Computed values

GGA-PBE predicts that PaUTiO6 (Pc) has an atomic volume of 13 A^3/atom.

GGA-PBE gives LaMgGeH (P-6m2) a net magnetic moment μ of 0.0 Bohr magnetons per atom.

r2SCAN+U predicts that K2VIO7 (P-1) has a ΔH_f of -1.6 eV atom⁻¹.

r²SCAN predicts that Y2Tc3Os (R-3m) has a ΔH_f of -0.2 eV atom⁻¹.

r²SCAN predicts that K2P4O11 (Fdd2) has an atomic volume of 16 A^3/atom.

r²SCAN gives the (111) ZrRh3B surface (Pm-3m) a surface energy of 2.3 J m⁻².

r2SCAN+U predicts that K2CoAlO4 (C2) has a calculated smallest valence-to-conduction band separation at the same k-point of 1.76 eV.

r²SCAN gives Ni3B2 (Fm-3m) a crystal density of 7.79 g/cm^3, an energy relative to competing phases of 67 meV per atom, an E_coh of 5.49 eV atom⁻¹ and a density of states at the Fermi level of 0.57 per eV per atom. As measured, Ni3B2 (phase not stated) has a density of 7.5 g/cm³ (pycnometric).

GGA-PBE gives Cs2Mn4F13 (P1) an atomic volume of 17 A^3/atom.

r2SCAN+U predicts that PbLa2MnO6 (Fm-3m) has an atomic volume of 14 A^3/atom.

r2SCAN+rVV10 gives Cs2NiO3 (C2/m) a net magnetic moment μ of 0.0 Bohr magnetons per atom.

r2SCAN+rVV10 predicts that LuOBr (R-3m) has an energy relative to competing phases of -83 meV per atom.